Calculated properties

Crystal  Space group  System  Method  Average nearest-neighbor outward relaxation at the defect site [angstrom]  max. displacement of host atoms [angstrom]
orthorhombic CuGaSSe  I212121  neutral antisite S on the Se sublattice, 32-site supercell  DFT-PBE  -0.104  0.156
tetragonal Al2AsSb  P-4m2  neutral antisite Sb on the As sublattice, 32-site supercell  DFT-PBE  0.136  0.149
Hf4ZrSe9Te  P3m1  neutral Se vacancy (site 5 of 9), 45-atom cell  PBE+D3(BJ)  0.300  0.324
open-framework Si (Si24)  -  neutral Si vacancy (site 3 of 3), 60-site supercell  DFT-PBEsol  -0.290  0.457
α-CTa2  P-3m1  neutral Ta vacancy, 27-atom cell  DFT-PBEsol  0.053  0.055
Sn2SiGeC4  P-4m2  neutral Sn-on-Si antisite, 32-atom cell  DFT-PBEsol  0.194  0.198
orthorhombic hafnium zirconium titanium nitride (HfZr2TiN4)  Pmm2  neutral Zr-site vacancy (site 2 of 2), 32-site supercell  DFT-r2SCAN  0.031  0.098
L12 YPt3  -  neutral Y-site vacancy, 32-site supercell  DFT-PBEsol  -0.087  0.087
rock-salt PbTe  Fm-3m  neutral antisite Te on the Pb sublattice, 32-site supercell  DFT-r2SCAN  0.012  0.015
monoclinic yttrium scandium nitride (Y2Sc3N5)  C2/m  neutral Sc-site vacancy (site 1 of 2), 30-site supercell  DFT-PBEsol  0.225  0.252
trigonal GeBi2Sb2Te7  P3m1  neutral antisite Ge on the Bi sublattice (site 1 of 2), 36-site supercell  rVV10  -0.096  0.145
orthorhombic tantalum silicide (Ta5Si3)  Fmmm  neutral Ta-site vacancy (4-fold site), 32-site supercell  DFT-r2SCAN  -0.195  0.197
Hg2SeTe  R3m  neutral Te vacancy, 28-atom cell  DFT-PBEsol  -0.437  0.857
trigonal VSiC2  P3m1  neutral vanadium-site vacancy (site 1 of 2), 32-site supercell  DFT-PBEsol  0.083  0.137
trigonal potassium indium bromide (KInBr2)  P-3m1  neutral antisite In on the K sublattice, 36-site supercell  DFT-PBE  -0.001  0.027
trigonal Ga4TeSe2S  P3m1  neutral antisite Ga on the Se sublattice (site 2 of 2), 32-site supercell  PBE+D3(BJ)  0.108  0.145